WSSe in P-3m1, sheet, 4 layers | optB88-vdW | average electron effective mass: 0.58 m₀
(1 0 0)-oriented molybdenum diarsenide surface in No. 139, t_film = 5.0 Å | DFT (PBEsol) | surface energy σ: 1.13 J/m^2
(1 0 0)-oriented hafnium(IV) oxide surface in No. 29, t_film = 5.2 Å | DFT (PBEsol) | ionisation energy: 7.42 eV
ScInO₃ in No. 161 | DFT (PBE) | average electron effective mass: 0.39 m₀